Task: estimate the EV93 result for Na2SiSe3 (space group Cmc21).
Answer: orientationally averaged effective hole mass (harmonic average) 1.154 m_0

Q: What does PBEsol+D3 give for orthorhombic Cs3SbO4 (space group Imm2, orthorhombic) (remark: doubtful)?
A: The orientationally averaged effective hole mass (harmonic average) is 4.535 m_0.

Q: What does TM give for trigonal Mg2Al2Se5 (space group P-3m1, trigonal)?
A: The orientationally averaged effective hole mass (harmonic average) is 0.685 m_0.

Task: estimate the HSE06+D3(BJ) result for monoclinic C10H4F3NO2S (space group P21/c, monoclinic) (at 2 GPa) (remark: doubtful).
Answer: orientationally averaged effective hole mass (harmonic average) 3.930 m_0

Task: estimate the v2-sregTM result for Sr4PBiS (space group I4mm) (at 2 GPa).
Answer: orientationally averaged effective hole mass (harmonic average) 0.499 m_0

Task: estimate the PBEsol result for trigonal Al2TeO6 (space group P-31m, trigonal).
Answer: orientationally averaged effective hole mass (harmonic average) 0.834 m_0

Task: estimate the r²SCAN result for orthorhombic BaSr3O3 (space group Imm2, orthorhombic).
Answer: orientationally averaged effective hole mass (harmonic average) 0.591 m_0

Task: estimate the SG4 result for tetragonal Pb2Mg2SSe3 (space group P4mm, tetragonal).
Answer: orientationally averaged effective hole mass (harmonic average) 0.336 m_0

Task: estimate the r²SCAN+D3(BJ) result for La2CCl2 (space group P-3m1).
Answer: orientationally averaged effective hole mass (harmonic average) 2.167 m_0, G_VRH 17.80 GPa, aggregate Young's modulus Y (VRH) 45.60 GPa, c11 95.11 GPa and c12 38.24 GPa

Task: estimate the r²SCAN+D3(BJ) result for monoclinic C7H3IN4 (space group P21, monoclinic) (at 3 GPa) (remark: doubtful).
Answer: orientationally averaged effective hole mass (harmonic average) 1.401 m_0

Task: estimate the TASK result for trigonal Mn2GeBr6 (space group P-31m, trigonal).
Answer: orientationally averaged effective hole mass (harmonic average) 1.163 m_0 and maximum site-projected spin moment 4.542 Bohr magnetons

Q: What does SCAN give for tetragonal Sr4Zr3O10 (space group I4/mmm, tetragonal)?
A: The orientationally averaged effective hole mass (harmonic average) is 1.381 m_0.

Task: estimate the r²SCAN result for Zn2Cd4Se3Te3 (space group Cm).
Answer: orientationally averaged effective hole mass (harmonic average) 0.222 m_0

Q: What does PBEsol give for monoclinic Cs4Pb4I3Cl9 (space group Pm, monoclinic) (+3% biaxial strain in the (100) plane, other dimensions held)?
A: The orientationally averaged effective hole mass (harmonic average) is 1.847 m_0, the elastic strain energy is 5.480 meV atom⁻¹ and the average in-plane normal stress (+ tensile, − compressive) is 0.825 GPa.

Q: What does mBJ give for rhombohedral MgCN2 (space group R-3m, rhombohedral) (-0.5% biaxial strain in the (11-20) plane)?
A: The orientationally averaged effective hole mass (harmonic average) is 1.337 m_0.

Q: What does PBEsol give for Mg4Zn3O7 (space group R-3m) (-3% biaxial strain in the (0001) plane, other dimensions held)?
A: The orientationally averaged effective hole mass (harmonic average) is 1.158 m_0, the elastic strain energy is 24.64 meV atom⁻¹ and the average in-plane normal stress (+ tensile, − compressive) is -14.40 GPa.